| Crystal | Case | Method | Remark | log10 of an upper bound on the high-pressure rate constant in s⁻¹ at 200 °C | log10 of an upper bound on the high-pressure rate constant in s⁻¹ at 300 °C | log10 of an upper bound on the high-pressure rate constant in s⁻¹ at 400 °C |
|---|---|---|---|---|---|---|
| gas-phase reaction Zr(CF3)(NMe2)3 → Zr(NMe2)3 + CF3 | - | a collision-limit estimate on ωB97M-V//PBE0-D3(BJ) | not checked against measurements | -19.2 | -12.5 | -7.8 |
| the gas-phase reaction SiMe2(NMe2)2 → SiMe2(NMe2) + NMe2 | - | a collision-limit estimate on CCSD(T)//PBE0-D3(BJ) | not checked against measurements | -24.1 | -16.3 | -10.9 |
| gas-phase reaction RuCpMe(CO)2 → RuMe(CO)2 + Cp | - | a collision-limit estimate on CCSD(T)//PBE0-D3(BJ) | not checked against measurements | -27.6 | -19.1 | -13.1 |
| the gas-phase reaction TiCl3(iPr-amd) → TiCl3 + iPr-amd | iPr-amd: N,N'-diisopropylacetamidinato | a collision-limit estimate on ωB97M(2)//PBE0-D3(BJ) | not checked against measurements | -19.3 | -12.4 | -7.6 |
| the gas-phase reaction MnBr(CO)5 → Mn(CO)5 + Br | - | a collision-limit estimate on ωB97M(2)//PBE0-D3(BJ) | not checked against measurements | -12.2 | -7.1 | -3.5 |
| gas-phase reaction Zn(OH)2 → Zn(OH) + OH | - | a collision-limit estimate on ωB97M-V//PBE0-D3(BJ) | not checked against measurements | -27.7 | -19.8 | -14.3 |
| gas-phase reaction Zr(NMe2)3(NEt2) → Zr(NMe2)2(NEt2) + NMe2 | - | a collision-limit estimate on ωB97M-V//PBE0-D3(BJ) | not checked against measurements | -21.2 | -14.0 | -9.0 |
| gas-phase reaction TiCl3(OiPr) → TiCl3 + OiPr | - | a collision-limit estimate on ωB97M-V//PBE0-D3(BJ) | not checked against measurements; unsure, as CCSD(T) disagrees | -23.1 | -15.7 | -10.5 |